Formula, Symmetry, Method, Result
Cs2BiReO6, "R3m, no. 160", r2SCAN, optical permittivity ε_opt 3.12; lowest zone-centre optical mode frequency -25 cm⁻¹; highest phonon frequency at Γ with the non-analytical term correction 914 cm⁻¹
BiPSeS3, "P-1, no. 2", r2SCAN, optical permittivity ε_opt 6.88
Na2CuP, "Cmcm, no. 63", r2SCAN, optical permittivity ε_opt 8.79; lowest zone-centre optical mode frequency 108 cm⁻¹; highest phonon frequency at Γ with the non-analytical term correction 396 cm⁻¹
Cs2CdGe4, "Imm2, no. 44", r2SCAN, optical permittivity ε_opt 6.17
CaBeB2O5, "C2, no. 5", r2SCAN, optical permittivity ε_opt 2.86
BePH, "P4/nmm, no. 129", r2SCAN, optical permittivity ε_opt 5.22; lowest zone-centre optical mode frequency -115 cm⁻¹; highest phonon frequency at Γ with the non-analytical term correction 2462 cm⁻¹
Na2TiO3, "C2/c, no. 15", HSE06, optical permittivity ε_opt 3.66; lowest zone-centre optical mode frequency -51 cm⁻¹; highest phonon frequency at Γ with the non-analytical term correction 702 cm⁻¹
NbS2ICl, "P-1, no. 2", r2SCAN, optical permittivity ε_opt 5.72
LiBeP, "P4/nmm, no. 129", r2SCAN, optical permittivity ε_opt 7.49; min. optical phonon freq. 206 cm⁻¹; highest phonon frequency at Γ with the non-analytical term correction 638 cm⁻¹; frequency of Li vibrating in phase with its periodic images 285 cm⁻¹
AgAuBr4, I4/mcm, r2SCAN, optical permittivity ε_opt 7.35; min. optical phonon freq. 3 cm⁻¹; highest phonon frequency at Γ with the non-analytical term correction 230 cm⁻¹; frequency of Ag vibrating in phase with its periodic images 39 cm⁻¹
RhTeCl, "C2/m, no. 12", r2SCAN, optical permittivity ε_opt 9.92
ZnS2, "Pa-3, no. 205", r2SCAN, optical permittivity ε_opt 7.54; lowest zone-centre optical mode frequency 77 cm⁻¹; highest phonon frequency at Γ with the non-analytical term correction 502 cm⁻¹
BaThF6, "Pm-3, no. 200", r2SCAN, optical permittivity ε_opt 3.07; lowest zone-centre optical mode frequency -149 cm⁻¹; highest phonon frequency at Γ with the non-analytical term correction 541 cm⁻¹
TaVO5, "Cc, no. 9", r2SCAN, optical permittivity ε_opt 4.77; lowest zone-centre optical mode frequency 39 cm⁻¹; highest phonon frequency at Γ with the non-analytical term correction 1024 cm⁻¹; average frequency ω_avg of the polar lattice vibrations 52 cm⁻¹
CsAgZrSe3, "Cmcm, no. 63", r2SCAN, optical permittivity ε_opt 8.13
RaPb2F6, "Immm, no. 71", r2SCAN, optical permittivity ε_opt 2.87
LiIn5Te8, "P-42m, no. 111", r2SCAN, optical permittivity ε_opt 8.42
Li2GeSe3, "Cmc2_1, no. 36", r2SCAN, optical permittivity ε_opt 5.15; lowest zone-centre optical mode frequency 49 cm⁻¹; highest phonon frequency at Γ with the non-analytical term correction 377 cm⁻¹; reciprocal effective permittivity for polarons (1/ε∞ − 1/ε0) 0.0633
Rb6HgSe4, "P6_3mc, no. 186", r2SCAN, optical permittivity ε_opt 3.89
Hf2PoO6, "P-31m, no. 162", r2SCAN, optical permittivity ε_opt 5.39; lowest zone-centre optical mode frequency 70 cm⁻¹; highest phonon frequency at Γ with the non-analytical term correction 684 cm⁻¹; width of the negative-permittivity region between 30 and 330 cm⁻¹ 65 cm⁻¹; frequency of the softest polar mode 100 cm⁻¹
rhombohedral NdAlO3, -, r2SCAN, optical permittivity ε_opt 4.24; lowest zone-centre optical mode frequency 54 cm⁻¹; highest phonon frequency at Γ with the non-analytical term correction 774 cm⁻¹; average frequency ω_avg of the polar lattice vibrations 190 cm⁻¹
Na2Ti4O9, "C2/m, no. 12", r2SCAN, optical permittivity ε_opt 4.97; min. optical phonon freq. 68 cm⁻¹; highest phonon frequency at Γ with the non-analytical term correction 948 cm⁻¹; frequency of Na vibrating in phase with its periodic images 149 cm⁻¹
NiAs2, C2/c, r2SCAN, optical permittivity ε_opt 24.87
SrCd2As2, "P-3m1, no. 164", r2SCAN, optical permittivity ε_opt 11.36; min. optical phonon freq. 62 cm⁻¹; highest phonon frequency at Γ with the non-analytical term correction 199 cm⁻¹; frequency of Sr vibrating in phase with its periodic images 109 cm⁻¹
Na2CdF4, I-42d, r2SCAN, optical permittivity ε_opt 2.24; lowest zone-centre optical mode frequency 81 cm⁻¹; highest phonon frequency at Γ with the non-analytical term correction 431 cm⁻¹
rhombohedral AgBiSe2, R-3m, r2SCAN, optical permittivity ε_opt 18.67; lowest zone-centre optical mode frequency 62 cm⁻¹; highest phonon frequency at Γ with the non-analytical term correction 160 cm⁻¹; average frequency ω_avg of the polar lattice vibrations 65 cm⁻¹
Zr3O4F4, P-43m, r2SCAN, optical permittivity ε_opt 3.89; lowest zone-centre optical mode frequency 131 cm⁻¹; highest phonon frequency at Γ with the non-analytical term correction 722 cm⁻¹; average frequency ω_avg of the polar lattice vibrations 202 cm⁻¹
Na3(SeO4)F, P-43m, r2SCAN, optical permittivity ε_opt 2.27; lowest zone-centre optical mode frequency 119 cm⁻¹; highest phonon frequency at Γ with the non-analytical term correction 918 cm⁻¹; average frequency ω_avg of the polar lattice vibrations 149 cm⁻¹
trirutile LiNbWO6, -, r2SCAN, optical permittivity ε_opt 4.97; lowest zone-centre optical mode frequency 45 cm⁻¹; highest phonon frequency at Γ with the non-analytical term correction 980 cm⁻¹; average frequency ω_avg of the polar lattice vibrations 51 cm⁻¹
OsSbTe, "P2_1/c, no. 14", r2SCAN, optical permittivity ε_opt 17.30
CsVTeO6, "P4_1, no. 76", r2SCAN, optical permittivity ε_opt 4.83; min. optical phonon freq. 50 cm⁻¹; highest phonon frequency at Γ with the non-analytical term correction 912 cm⁻¹; highest principal index of refraction 2.22; largest principal value of Z*(V) 8.07 e
Ba2SmTaO6, "Pn-3, no. 201", r2SCAN, optical permittivity ε_opt 4.30; lowest zone-centre optical mode frequency -71 cm⁻¹; highest phonon frequency at Γ with the non-analytical term correction 818 cm⁻¹